[DFT (r2SCAN)] MgBe5P4 (space group No. 115): volume = 14.6 Å³/atom